[r2SCAN+rVV10, from the elastic constants] CsKSr2Cl6 (cesium potassium strontium chloride) [Immm, #71]: longitudinal elastic wave velocity of the polycrystalline aggregate = 3.65 km s⁻¹, polycrystalline transverse sound velocity = 1.82 km s⁻¹, ΘD (elastic) = 186 K
[r²SCAN] Mn3Fe2B2 (manganese iron boride) [C2/c, #15] (remark: the magnetic order is undecided): magnetization M = 1.90 μ_B/atom
[r²SCAN] SrRhCuP2 (strontium rhodium copper phosphide) [P4/nmm, #129]: D_calc = 5.81 g/cm3, formation energy with respect to competing phases = 41 meV/atom, cohesive energy (E_coh) = 4.44 eV atom⁻¹, density of states at the Fermi energy = 0.41 per eV per atom
[r2SCAN+U] LiMoF6 [P-1]: formation energy = -2.82 eV atom⁻¹